Relaxed structures from a DFT study of the reaction O-H* + BCl3 → O-BCl2* + HCl (first ligand exchange) on hydroxylated wurtzite ZnO(0001), with 5.6 bridging OH per nm²

They can include metastable forms, forms that only their symmetry keeps from distorting, and reference structures, such as a clean host or a free molecule. Many lattices were held, and may come from another functional. Learned potentials proposed many of the starting structures, and made any amorphous part.

A slab (1 B, 2 Cl, 11 H, 54 O and 48 Zn atoms), relaxed in r2SCAN+rVV10 with the first 54 atoms held:
116
Lattice="11.174 0 0 -5.587 9.677 0 0 0 27.5" pbc="T T F"
H 0.863 1.576 6
H 6.45 1.576 6
H 0.863 4.802 6
H 6.45 4.801 6
H 0.863 8.027 6
H 6.45 8.027 6
O 0.86 1.577 6.964
O 6.447 1.577 6.964
O 3.672 3.197 6.997
O 9.259 3.197 6.997
O 0.86 4.803 6.964
O 6.447 4.803 6.964
O -1.915 6.423 6.997
O 3.672 6.423 6.997
O 0.86 8.028 6.964
O 6.447 8.029 6.964
O -1.915 9.648 6.997
O 3.672 9.649 6.997
Zn 4.475 1.585 7.592
Zn 10.062 1.585 7.592
Zn 1.898 3.19 7.625
Zn 7.486 3.19 7.625
Zn -1.112 4.81 7.592
Zn 4.475 4.81 7.592
Zn -3.689 6.416 7.625
Zn 1.899 6.416 7.625
Zn -1.112 8.036 7.592
Zn 4.475 8.036 7.592
Zn -3.689 9.642 7.625
Zn 1.898 9.642 7.625
O 4.606 1.587 9.586
O 10.193 1.587 9.586
O 1.751 3.179 9.559
O 7.339 3.179 9.559
O -0.981 4.812 9.586
O 4.606 4.812 9.586
O 1.752 6.405 9.559
O 7.339 6.405 9.559
O -0.981 8.038 9.586
O 4.606 8.038 9.586
O -3.836 9.63 9.559
O 1.751 9.63 9.559
Zn 3.638 3.2 10.166
Zn 9.225 3.2 10.166
Zn -1.949 6.425 10.166
Zn 3.638 6.425 10.166
Zn -1.949 9.651 10.166
Zn 3.638 9.651 10.166
Zn 0.864 1.565 10.272
Zn 6.451 1.565 10.272
Zn 0.864 4.791 10.272
Zn 6.451 4.79 10.272
Zn 0.864 8.016 10.272
Zn 6.451 8.016 10.272
O 3.609 3.177 12.126
O 9.189 3.221 12.143
O -2.012 6.415 12.126
O 3.567 6.415 12.146
O -1.991 9.628 12.131
O 3.616 9.664 12.127
O 0.89 1.551 12.225
O 6.479 1.598 12.223
O 6.449 4.779 12.215
O 0.902 8.032 12.249
O 6.452 8.043 12.218
O 0.879 4.8 12.264
Zn 4.569 1.559 12.705
Zn 10.155 1.606 12.71
Zn 4.551 4.804 12.715
Zn -1.031 8.015 12.694
Zn 4.55 8.031 12.706
Zn -1.044 4.831 12.752
Zn 7.399 0.001 12.908
Zn 1.805 3.154 12.902
Zn 7.329 6.409 12.901
Zn 7.382 3.204 12.977
Zn 1.776 6.415 12.983
Zn -3.79 9.624 12.974
O 4.562 1.502 14.632
O 10.155 1.654 14.641
O 4.478 4.792 14.642
O -1.003 7.95 14.624
O 4.48 8.036 14.632
O -1.046 4.916 14.709
O 7.445 0.053 14.908
O 1.843 3.1 14.903
O 7.248 6.397 14.851
O 7.418 3.213 14.966
O -3.746 9.593 14.969
O 1.73 6.411 15.093
Zn 9.346 0.02 15.323
Zn 3.745 3.127 15.319
Zn -2.039 6.464 15.336
Zn -1.851 3.257 15.401
Zn 0.764 4.672 15.419
Zn 3.706 6.416 15.377
Zn 0.768 8.158 15.409
Zn -1.835 9.56 15.383
Zn 0.724 1.529 15.584
Zn 6.301 1.613 15.584
Zn 6.247 4.797 15.617
Zn 6.254 8.007 15.589
O 5.289 3.137 16.69
O -0.186 3.29 16.695
O 5.266 6.426 16.726
O -0.193 9.524 16.681
O 5.324 9.666 16.691
O -2.236 7.098 17.206
H 5.221 3.156 17.649
H -0.333 3.425 17.637
H -0.379 9.312 17.602
H 5.202 6.452 17.686
H 5.253 9.644 17.651
Cl 7.999 4.658 18.05
B -2.946 6.486 18.078
Cl -3.824 7.28 19.428

A slab (1 B, 2 Cl, 11 H, 54 O and 48 Zn atoms), relaxed in r2SCAN+rVV10 with the first 54 atoms held:
116
Lattice="11.174 0 0 -5.587 9.677 0 0 0 27.5" pbc="T T F"
H 0.863 1.576 6
H 6.45 1.576 6
H 0.863 4.802 6
H 6.45 4.801 6
H 0.863 8.027 6
H 6.45 8.027 6
O 0.86 1.577 6.964
O 6.447 1.577 6.964
O 3.672 3.197 6.997
O 9.259 3.197 6.997
O 0.86 4.803 6.964
O 6.447 4.803 6.964
O -1.915 6.423 6.997
O 3.672 6.423 6.997
O 0.86 8.028 6.964
O 6.447 8.029 6.964
O -1.915 9.648 6.997
O 3.672 9.649 6.997
Zn 4.475 1.585 7.592
Zn 10.062 1.585 7.592
Zn 1.898 3.19 7.625
Zn 7.486 3.19 7.625
Zn -1.112 4.81 7.592
Zn 4.475 4.81 7.592
Zn -3.689 6.416 7.625
Zn 1.899 6.416 7.625
Zn -1.112 8.036 7.592
Zn 4.475 8.036 7.592
Zn -3.689 9.642 7.625
Zn 1.898 9.642 7.625
O 4.606 1.587 9.586
O 10.193 1.587 9.586
O 1.751 3.179 9.559
O 7.339 3.179 9.559
O -0.981 4.812 9.586
O 4.606 4.812 9.586
O 1.752 6.405 9.559
O 7.339 6.405 9.559
O -0.981 8.038 9.586
O 4.606 8.038 9.586
O -3.836 9.63 9.559
O 1.751 9.63 9.559
Zn 3.638 3.2 10.166
Zn 9.225 3.2 10.166
Zn -1.949 6.425 10.166
Zn 3.638 6.425 10.166
Zn -1.949 9.651 10.166
Zn 3.638 9.651 10.166
Zn 0.864 1.565 10.272
Zn 6.451 1.565 10.272
Zn 0.864 4.791 10.272
Zn 6.451 4.79 10.272
Zn 0.864 8.016 10.272
Zn 6.451 8.016 10.272
O 3.617 3.184 12.124
O 9.185 3.209 12.134
O -2.011 6.412 12.127
O 3.566 6.415 12.146
O -1.995 9.63 12.133
O 3.609 9.658 12.128
O 0.891 1.554 12.226
O 6.482 1.595 12.222
O 6.461 4.798 12.221
O 0.898 8.033 12.249
O 6.458 8.038 12.226
O 0.889 4.802 12.253
Zn 4.571 1.564 12.695
Zn 10.153 1.599 12.706
Zn -1.036 4.819 12.724
Zn 4.559 4.809 12.714
Zn -1.032 8.014 12.69
Zn 4.551 8.028 12.702
Zn 1.81 3.159 12.9
Zn 7.345 6.416 12.936
Zn 1.806 9.673 12.921
Zn 7.379 3.207 12.966
Zn 1.773 6.417 12.985
Zn -3.794 9.626 12.976
O 4.571 1.516 14.622
O 10.146 1.638 14.635
O 4.51 4.806 14.643
O -1.027 7.96 14.621
O 4.479 8.031 14.629
O -1.03 4.866 14.669
O 7.429 0.043 14.924
O 1.866 3.117 14.891
O 7.296 6.431 14.908
O 7.406 3.225 14.952
O -3.762 9.612 14.981
O 1.723 6.418 15.087
Zn 9.334 0.013 15.324
Zn 3.762 3.145 15.316
Zn -1.995 6.434 15.341
Zn -1.843 9.586 15.348
Zn -1.86 3.241 15.379
Zn 0.764 4.678 15.428
Zn 3.695 6.413 15.372
Zn 0.734 8.146 15.448
Zn 0.717 1.557 15.585
Zn 6.306 1.621 15.574
Zn 6.268 4.818 15.638
Zn 6.233 8.022 15.593
O 5.299 3.14 16.698
O -0.152 3.252 16.68
O 5.256 6.427 16.726
O -0.237 9.522 16.687
O 5.302 9.661 16.701
O -1.344 6.493 17.211
H -0.194 3.323 17.64
H -0.381 9.272 17.606
H 5.192 3.095 17.654
H 5.181 6.411 17.685
H 5.176 9.675 17.655
Cl 8.067 4.52 17.972
B -1.612 5.594 18.08
Cl -0.592 5.209 19.508

A slab (1 B, 2 Cl, 11 H, 54 O and 48 Zn atoms), relaxed in r2SCAN+rVV10 with the first 54 atoms held:
116
Lattice="11.174 0 0 -5.587 9.677 0 0 0 27.5" pbc="T T F"
H 0.863 1.576 6
H 6.45 1.576 6
H 0.863 4.802 6
H 6.45 4.801 6
H 0.863 8.027 6
H 6.45 8.027 6
O 0.86 1.577 6.964
O 6.447 1.577 6.964
O 3.672 3.197 6.997
O 9.259 3.197 6.997
O 0.86 4.803 6.964
O 6.447 4.803 6.964
O -1.915 6.423 6.997
O 3.672 6.423 6.997
O 0.86 8.028 6.964
O 6.447 8.029 6.964
O -1.915 9.648 6.997
O 3.672 9.649 6.997
Zn 4.475 1.585 7.592
Zn 10.062 1.585 7.592
Zn 1.898 3.19 7.625
Zn 7.486 3.19 7.625
Zn -1.112 4.81 7.592
Zn 4.475 4.81 7.592
Zn -3.689 6.416 7.625
Zn 1.899 6.416 7.625
Zn -1.112 8.036 7.592
Zn 4.475 8.036 7.592
Zn -3.689 9.642 7.625
Zn 1.898 9.642 7.625
O 4.606 1.587 9.586
O 10.193 1.587 9.586
O 1.751 3.179 9.559
O 7.339 3.179 9.559
O -0.981 4.812 9.586
O 4.606 4.812 9.586
O 1.752 6.405 9.559
O 7.339 6.405 9.559
O -0.981 8.038 9.586
O 4.606 8.038 9.586
O -3.836 9.63 9.559
O 1.751 9.63 9.559
Zn 3.638 3.2 10.166
Zn 9.225 3.2 10.166
Zn -1.949 6.425 10.166
Zn 3.638 6.425 10.166
Zn -1.949 9.651 10.166
Zn 3.638 9.651 10.166
Zn 0.864 1.565 10.272
Zn 6.451 1.565 10.272
Zn 0.864 4.791 10.272
Zn 6.451 4.79 10.272
Zn 0.864 8.016 10.272
Zn 6.451 8.016 10.272
O 3.606 3.177 12.125
O 9.187 3.217 12.14
O -2.004 6.417 12.132
O 3.573 6.417 12.135
O -1.986 9.618 12.144
O 3.601 9.658 12.125
O 0.895 1.556 12.226
O 6.484 1.6 12.227
O 0.89 4.796 12.247
O 6.458 4.786 12.218
O 6.456 8.048 12.218
O 0.883 8.035 12.251
Zn 4.57 1.562 12.693
Zn 10.154 1.596 12.692
Zn -1.028 4.826 12.734
Zn 4.552 4.804 12.701
Zn -1.033 8.007 12.744
Zn 4.549 8.032 12.695
Zn 1.803 3.161 12.918
Zn 7.339 6.417 12.902
Zn 1.799 9.67 12.923
Zn 7.384 3.207 12.977
Zn 1.777 6.416 12.965
Zn -3.793 9.628 12.977
O 4.57 1.522 14.622
O 10.149 1.628 14.619
O 4.497 4.798 14.625
O 4.481 8.035 14.619
O -1.011 4.885 14.682
O -1.036 7.933 14.696
O 7.425 0.038 14.925
O 1.854 3.121 14.918
O 7.255 6.429 14.858
O 7.423 3.234 14.978
O 1.748 6.422 15.017
O -3.759 9.614 14.982
Zn 9.332 0.01 15.314
Zn 3.758 3.147 15.317
Zn -1.838 3.241 15.364
Zn -2.044 6.408 15.355
Zn 3.698 6.414 15.354
Zn -1.845 9.596 15.359
Zn 0.777 4.695 15.455
Zn 0.757 8.134 15.471
Zn 0.707 1.55 15.59
Zn 6.303 1.62 15.588
Zn 6.252 4.829 15.598
Zn 6.233 8.018 15.583
O -0.209 3.224 16.686
O 5.313 3.17 16.695
O 5.255 6.416 16.713
O -0.23 9.582 16.691
O 5.298 9.652 16.695
O -2.144 6.106 17.295
H -0.3 3.269 17.645
H -0.315 9.43 17.637
H 5.177 9.651 17.65
H 5.201 3.147 17.651
H 5.177 6.406 17.672
Cl 0.531 6.393 17.92
B -1.22 5.806 18.12
Cl -1.413 4.776 19.577

A slab (1 B, 2 Cl, 11 H, 54 O and 48 Zn atoms), relaxed in r2SCAN+rVV10 with the first 54 atoms held:
116
Lattice="11.174 0 0 -5.587 9.677 0 0 0 27.5" pbc="T T F"
H 0.863 1.576 6
H 6.45 1.576 6
H 0.863 4.802 6
H 6.45 4.802 6
H 0.863 8.027 6
H 6.45 8.027 6
O 0.86 1.577 6.964
O 6.447 1.577 6.964
O 3.672 3.197 6.997
O 9.259 3.197 6.997
O 0.86 4.803 6.964
O 6.447 4.803 6.964
O -1.915 6.423 6.997
O 3.672 6.423 6.997
O 0.86 8.028 6.964
O 6.447 8.029 6.964
O -1.915 9.648 6.997
O 3.672 9.648 6.997
Zn 4.475 1.585 7.592
Zn 10.062 1.585 7.592
Zn 1.898 3.19 7.626
Zn 7.486 3.19 7.626
Zn -1.112 4.81 7.592
Zn 4.475 4.81 7.592
Zn -3.688 6.416 7.626
Zn 1.898 6.416 7.626
Zn -1.112 8.036 7.592
Zn 4.475 8.036 7.592
Zn -3.688 9.642 7.626
Zn 1.898 9.642 7.626
O 4.606 1.587 9.586
O 10.193 1.587 9.586
O 1.752 3.179 9.559
O 7.339 3.179 9.559
O -0.981 4.812 9.586
O 4.606 4.812 9.586
O 1.752 6.405 9.559
O 7.339 6.405 9.559
O -0.981 8.038 9.586
O 4.606 8.038 9.586
O -3.836 9.63 9.559
O 1.752 9.63 9.559
Zn 3.638 3.2 10.166
Zn 9.225 3.2 10.166
Zn -1.949 6.425 10.166
Zn 3.638 6.425 10.166
Zn -1.949 9.651 10.166
Zn 3.638 9.651 10.166
Zn 0.864 1.565 10.272
Zn 6.451 1.565 10.272
Zn 0.864 4.791 10.272
Zn 6.451 4.79 10.272
Zn 0.864 8.016 10.272
Zn 6.451 8.016 10.272
O 3.608 3.179 12.127
O 9.179 3.206 12.133
O -2.011 6.423 12.127
O 3.566 6.419 12.146
O -1.989 9.628 12.134
O 3.618 9.65 12.124
O 0.894 1.558 12.222
O 6.479 1.598 12.226
O 0.897 4.797 12.249
O 6.458 4.791 12.226
O 6.461 8.031 12.221
O 0.889 8.027 12.253
Zn 4.567 1.562 12.704
Zn 10.157 1.595 12.696
Zn -1.032 4.822 12.694
Zn 4.551 4.806 12.703
Zn -1.036 8.017 12.722
Zn 4.56 8.024 12.714
Zn 1.805 3.156 12.922
Zn 7.345 6.414 12.936
Zn 1.811 9.671 12.899
Zn 7.379 3.204 12.977
Zn 1.774 6.413 12.986
Zn -3.796 9.625 12.966
O 4.56 1.516 14.633
O 10.157 1.637 14.622
O 4.481 4.797 14.631
O -1.026 4.872 14.625
O 4.511 8.023 14.642
O -1.029 7.965 14.666
O 7.452 0.035 14.891
O 1.843 3.11 14.923
O 7.298 6.397 14.908
O 7.412 3.217 14.982
O -3.769 9.607 14.952
O 1.726 6.413 15.088
Zn 9.349 0.007 15.315
Zn 3.748 3.14 15.326
Zn -1.842 3.245 15.348
Zn -1.994 6.399 15.345
Zn 0.739 4.685 15.445
Zn 3.697 6.417 15.374
Zn 0.763 8.151 15.429
Zn -1.86 9.591 15.375
Zn 0.717 1.534 15.578
Zn 6.303 1.594 15.585
Zn 6.236 4.804 15.594
Zn 6.269 8.01 15.637
O 10.884 0.012 16.699
O 5.301 3.16 16.705
O -0.232 3.303 16.686
O 5.258 6.399 16.726
O -0.157 9.576 16.679
O -1.35 6.355 17.216
H -0.372 3.541 17.608
H -0.201 9.507 17.64
H 10.776 0.052 17.654
H 5.173 3.131 17.658
H 5.183 6.414 17.685
Cl -3.128 8.317 17.975
B -1.628 7.25 18.086
Cl -0.619 7.642 19.521

A slab (1 B, 2 Cl, 11 H, 54 O and 48 Zn atoms), relaxed in r2SCAN+rVV10 with the first 54 atoms held:
116
Lattice="11.174 0 0 -5.587 9.677 0 0 0 27.5" pbc="T T F"
H 0.863 1.576 6
H 6.45 1.576 6
H 0.863 4.802 6
H 6.45 4.802 6
H 0.863 8.027 6
H 6.45 8.027 6
O 0.86 1.577 6.964
O 6.447 1.577 6.964
O 3.672 3.197 6.997
O 9.259 3.197 6.997
O 0.86 4.803 6.964
O 6.447 4.803 6.964
O -1.915 6.423 6.997
O 3.672 6.423 6.997
O 0.86 8.028 6.964
O 6.447 8.029 6.964
O -1.915 9.648 6.997
O 3.672 9.648 6.997
Zn 4.475 1.585 7.592
Zn 10.062 1.585 7.592
Zn 1.898 3.19 7.626
Zn 7.486 3.19 7.626
Zn -1.112 4.81 7.592
Zn 4.475 4.81 7.592
Zn -3.688 6.416 7.626
Zn 1.898 6.416 7.626
Zn -1.112 8.036 7.592
Zn 4.475 8.036 7.592
Zn -3.688 9.642 7.626
Zn 1.898 9.642 7.626
O 4.606 1.587 9.586
O 10.193 1.587 9.586
O 1.752 3.179 9.559
O 7.339 3.179 9.559
O -0.981 4.812 9.586
O 4.606 4.812 9.586
O 1.752 6.405 9.559
O 7.339 6.405 9.559
O -0.981 8.038 9.586
O 4.606 8.038 9.586
O -3.836 9.63 9.559
O 1.752 9.63 9.559
Zn 3.638 3.2 10.166
Zn 9.225 3.2 10.166
Zn -1.949 6.425 10.166
Zn 3.638 6.425 10.166
Zn -1.949 9.651 10.166
Zn 3.638 9.651 10.166
Zn 0.864 1.565 10.272
Zn 6.451 1.565 10.272
Zn 0.864 4.791 10.272
Zn 6.451 4.79 10.272
Zn 0.864 8.016 10.272
Zn 6.451 8.016 10.272
O 3.617 3.171 12.126
O 9.184 3.209 12.131
O -2.008 6.421 12.125
O 3.568 6.42 12.146
O -1.983 9.615 12.142
O 3.612 9.658 12.126
O 0.894 1.554 12.223
O 6.482 1.601 12.225
O 0.903 4.798 12.249
O 6.455 4.786 12.218
O 6.452 8.049 12.216
O 0.883 8.03 12.264
Zn 4.572 1.553 12.708
Zn 10.157 1.601 12.705
Zn -1.029 4.82 12.696
Zn 4.552 4.804 12.705
Zn -1.039 8.005 12.749
Zn 4.554 8.031 12.714
Zn 7.396 -0.001 12.904
Zn 1.812 3.153 12.906
Zn 7.334 6.42 12.902
Zn 7.385 3.208 12.977
Zn 1.778 6.415 12.984
Zn -3.79 9.626 12.976
O 4.571 1.5 14.639
O 10.152 1.651 14.632
O 4.481 4.796 14.631
O -1.002 4.881 14.626
O 4.481 8.039 14.641
O -1.041 7.916 14.706
O 7.434 0.053 14.905
O 1.86 3.1 14.906
O 7.252 6.434 14.853
O 7.43 3.238 14.972
O -3.753 9.617 14.965
O 1.731 6.419 15.095
Zn 9.336 0.026 15.32
Zn 3.762 3.133 15.319
Zn -2.034 6.372 15.338
Zn -1.832 3.27 15.385
Zn 0.77 4.67 15.41
Zn 3.707 6.417 15.376
Zn 0.767 8.159 15.421
Zn -1.848 9.575 15.398
Zn 0.718 1.54 15.581
Zn 6.312 1.626 15.584
Zn 6.254 4.825 15.59
Zn 6.25 8.034 15.617
O 10.88 0.015 16.689
O 5.322 3.163 16.69
O -0.19 3.306 16.682
O 5.269 6.405 16.725
O -0.186 9.538 16.696
O -2.217 5.748 17.209
H 10.813 -0.001 17.648
H 5.248 3.18 17.65
H -0.373 3.519 17.603
H -0.336 9.401 17.637
H 5.205 6.379 17.686
B -2.931 6.349 18.084
Cl -3.175 8.176 18.067
Cl 7.371 5.538 19.429
